Calculated properties

| Formula | Case | Theory | Remark | Result |
|---|---|---|---|---|
| clean iridium (111) surface | reaction SiMe3* → SiMe2* + Me* (further dissociation; following SiMe3(NMe2) → SiMe3* + NMe2*; the grafted Si is bonded to one Ir of the surface), 1.02 nm² cell | r2SCAN+rVV10 | - | Si-C distance at the transition state (a bond that the reaction breaks) 2.03 Å; lower bound on the transition state's imaginary frequency 137 cm-1 |
| clean (110) surface of molybdenum | reaction C3H7Si* → C3H7* + Si* at a full inhibitor layer of trichloro(propyl)silane (bound by Si(nPr)Cl3 → SiC3H7* + 3 Cl*; 2.0 per nm²), 1.54 nm² cell | r2SCAN+rVV10 | other bonds change too | Si-C distance at the transition state (a bond that the reaction breaks) 2.34 Å; lower bound on the transition state's imaginary frequency 313 cm-1; zero-point correction to the activation barrier -0.10 eV |
| amorphous SiO2 with 4.1 F per nm² | etch step (*O)2SiF2 + CF3(g) → (*O)SiF2(CF3) + *O• (CF3• breaking the Si-O back bond, from the Si side), at a site with one Si that starts bonded to F at 1.56, F at 1.58, O at 1.60 and O at 1.61 Å, whose 1.61 Å bond breaks, 1.45 nm² cell | r2SCAN+rVV10 | one patch of a glass that a learned potential made; one site of one small amorphous model; the surface is metastable, as it has a lower form | Si-C distance at the transition state (a bond that the reaction forms) 1.94 Å; Si-O distance at the transition state (a bond that the reaction breaks) 2.15 Å |
| otherwise H-covered 4H-SiC(000-1) | reaction SiCl4(g) → SiCl3* + Cl* (dissociative adsorption) at two neighbouring top atoms (bare C and bare C), 0.98 nm² cell | r2SCAN+rVV10 | - | Si-C distance at the transition state (a bond that the reaction forms) 3.09 Å; Cl-C distance at the transition state (a bond that the reaction forms) 2.44 Å; Si-Cl distance at the transition state (a bond that the reaction breaks) 2.09 Å; lower bound on the transition state's imaginary frequency 319 cm-1 |
| mono-H-terminated Si(100)-(2×1) (one H bonded to each dimer atom) | etch step (*Si)2(*SiH)SiH + CF2(g) → (*Si)2SiH-CF2-*SiH (CF2 inserting into the Si-Si dimer bond), 1.18 nm² cell | r2SCAN+rVV10 | - | Si-C distance at the transition state (a bond that the reaction forms, shorter of two) 2.10 Å; Si-C distance at the transition state (a bond that the reaction forms, longer of two) 2.85 Å; Si-Si distance at the transition state (a bond that the reaction breaks) 2.60 Å; lower bound on the transition state's imaginary frequency 95 cm-1 |